- trigonal Mo2SeTe3 [P3m1, No. 156], Vac_Mo[0] (site 1 of 4), 36-atom supercell, referenced to the pure elements: rVV10 defect formation enthalpy ΔHf 2.94 eV